{"formula": "CuAl(11-20)", "sg": "No. 187", "case": "slab thickness = 8.4 Å", "xc": "DFT-PBEsol", "density of states within about 0.2 eV of the Fermi level [states/eV per atom]": 0.386}
{"formula": "ZrSi2(001)", "sg": "No. 63", "case": "slab thickness = 9.2 Å", "xc": "DFT-PBE", "mean distance to the nearest neighbour [Å]": 2.541, "distance between the film's outermost nuclei [Å]": 7.609, "shortest distance between two atoms [Å]": 2.374}
{"formula": "CrNaS2", "sg": "No. 164", "xc": "DFT (LDA)", "remark": "doubtful: it includes the strain energy of another functional's geometry", "energy of formation [eV/atom]": -1.08}
{"formula": "FeAs2(100)", "sg": "No. 58", "case": "slab thickness = 7.9 Å", "xc": "DFT-r2SCAN", "mean distance to the nearest neighbour [Å]": 2.292, "distance between the film's outermost nuclei [Å]": 7.202, "shortest distance between two atoms [Å]": 2.252}
{"formula": "2H-MoTe2", "case": "2D sheet, 3-layer slab", "xc": "GLLB-SC", "remark": "doubtful", "mean electron mass [m_e]": 0.56}
{"formula": "zinc blende MgO", "xc": "GW (G₀W₀@PBE)", "calculated band gap [eV]": 5.50, "observed": "MgO (Fm-3m): band gap = 7.7 eV (approximate)"}
{"formula": "Al5InN6", "sg": "No. 8", "case": "neutral vacancy on the Al sublattice (V_Al) (site 1 of 5), calculated in a cell of 36 atoms", "xc": "DFT (LDA)", "net spin moment of the cell [μB]": 2.999, "largest spin moment on one atom [μB]": 0.215}
{"formula": "ordered AlSb0.5As0.5", "sg": "No. 115", "xc": "DFT-PBEsol", "remark": "doubtful", "mean electronic relative permittivity": 11.30}
{"formula": "NiBaS2", "sg": "No. 129", "xc": "DFT-PBE", "density of states within about 0.4 eV of the Fermi level [states/eV per atom]": 0.525}
{"formula": "Pb", "case": "(0001)-oriented film, slab thickness of about 12 Å", "xc": "DFT-PBE", "work function [eV]": 3.85}
{"formula": "ZrSSe", "sg": "No. 160", "case": "2D sheet, 3-layer slab", "xc": "DFT (LDA)", "remark": "doubtful", "ionization energy [eV]": 6.30}
{"formula": "Hf2ZrC3", "sg": "P-3m1", "xc": "DFT-r2SCAN", "lattice constant a [Å]": 3.295, "lattice constant c [Å]": 8.075}
{"formula": "hcp Pd(10-10)", "case": "slab thickness = 9.6 Å", "xc": "PET-OMat-S (machine-learned potential)", "surface energy [J/m2]": 1.28, "observed": "Pd (fcc, Fm-3m): mean surface energy = 2.1 J/m²"}
{"formula": "VGe2", "sg": "No. 180", "xc": "PET-OMat-S (machine-learned potential)", "volume [Å³/atom]": 14.9}
{"formula": "PbGe", "sg": "No. 216", "xc": "DFT-PBE", "lattice constant a [Å]": 6.427, "density [g/cm³]": 7.002, "mean distance to the nearest neighbour [Å]": 2.783, "shortest distance between two atoms [Å]": 2.783}
{"formula": "bcc Fe(001)", "sg": "No. 229", "case": "slab thickness = 12.5 Å", "xc": "MEAM (force field)", "surface energy [J/m2]": 2.51, "observed": "Fe (Im-3m): mean surface energy = 2 J/m² (rounded value)"}